Calculated properties

Al₆P₅As [No. 8]
functional: PBEsol
hole mass (harmonic mean over directions): 0.355 m_e